DFT results

Q: What does EAM (force field) give for intermetallic TiAgAl6 (P4/mmm, tetragonal)?
A: The cell volume per atom is 16.9 A^3/atom.

Q: What does MACE-MPA-0 (machine-learned potential) give for Cs3TaS2Se2 (Fmm2) (+2% biaxial strain in the (001) plane, other dimensions held)?
A: The lowest zone-center optical phonon frequency (negative if imaginary) is 26.99 cm⁻¹.

Task: estimate the DD-RSH-CAM+SOC result for ordered Ca2NCl0.5I0.5 (R-3m, rhombohedral) (biaxially strained by +2.4% in the (11-20) plane, cell otherwise fixed).
Answer: computed bandgap 3.51 eV

Task: estimate the PBEsol result for ordered ZnS0.75Se0.25 (I4/mmm, tetragonal).
Answer: cell volume per atom 16.4 A^3/atom

Q: What does PBEsol give for AgAl4 (R-3m) (+2% uniaxial strain along [11-20])?
A: The mean density of states in a window of roughly ±0.2 eV centred on EF is 0.331 states/eV per atom, the strain energy Es is 2.613 meV per atom and the uniaxial stress (+ tensile, − compressive) is 2.336 GPa.

Task: estimate the M08-HX result for ordered Cd0.6Hg0.4S (R3m, rhombohedral).
Answer: computed minimum direct band gap 3.356 eV

Q: What does PBEsol give for Sn2CN4 (Aea2)?
A: The ε(0) is 11.2.

Q: What does HSE03 give for KLi6PO6 (R-3m, rhombohedral)?
A: The computed bandgap is 5.60 eV.

Q: What does PBEsol give for the cesium gold selenide CsAuSe3 (C2/c, monoclinic) (shear strain of +3.6% between the [001] and [010] directions)?
A: The average nearest-neighbor distance is 2.637 Å, the distance from cesium to the closest atom in its first coordination shell is 3.496 Å and the maximum distance from Cs to its first-shell neighbors is 3.852 Å.

Q: What does PBEsol give for the magnesium yttrium tin nitride Mg2YSnN (P4/mmm, tetragonal)?
A: The mean density of states in a window of roughly ±0.2 eV centred on EF is 0.103 states/eV per atom, the G_Hill is 66.79 GPa, the Young's modulus E in the Hill approximation is 159.7 GPa, the elastic constant C11 is 142.8 GPa, the elastic constant C12 is 68.23 GPa and the elastic constant C13 is 39.28 GPa.

Task: estimate the PBEsol+DMFT result for intermetallic Co5Li (P4/mmm, tetragonal).
Answer: largest persistent d-electron local moment in the paramagnet 1.026 Bohr magnetons, largest unscreened (instantaneous) d-shell local moment 1.676 Bohr magnetons and quasiparticle mass enhancement factor m*/mb 2.666

Q: What does PBEsol give for Ba2Sb2O7 (C2/m)?
A: The me* is 0.54 m_e.

Q: What does HSE06 give for the rubidium lead cadmium selenide Rb2PbCd2Se4 (C2/m, monoclinic) (+2% strain applied along the [010] axis)?
A: The computed bandgap is 2.03 eV.

Q: What does LDA give for Be2SbN3 (Cmc21)?
A: The cell volume per atom is 9.4 A^3/atom.

Q: What does PBEsol+D3(BJ) give for ordered Mg0.5Zn0.5S (R3m, rhombohedral) (biaxial ε∥ = -1.5%, (0001) plane)?
A: The strain energy Es is 3.420 meV per atom and the average in-plane stress (σxx + σyy)/2 (tensile > 0) is -1.935 GPa.

Q: What does HSEsol give for intermetallic Ca2CuIn (P4/mmm, tetragonal)?
A: The mean density of states in a window of roughly ±0.2 eV centred on EF is 0.577 states/eV per atom.